Q: What does r2SCAN+rVV10 give for the (1 1 2) face of cristobalite-like GeSe2 (space group I-42d)?
A: The surface formation energy is 0.5 J m-2.

Q: What does r2SCAN+rVV10 give for the (1 0 1) face of CuPrRaS3 (space group Pnma)?
A: The surface formation energy is 0.9 J m-2.

Task: estimate the r2SCAN meta-GGA result for the (1 1 0) face of Ge2AsO6 (space group P4_2/mnm) (remark: perhaps lowered by a distortion).
Answer: surface formation energy 0.4 J m-2

Task: estimate the r2SCAN meta-GGA result for the (01-11) surface of Re6OsIr (space group P-3m1).
Answer: surface formation energy 3.6 J m-2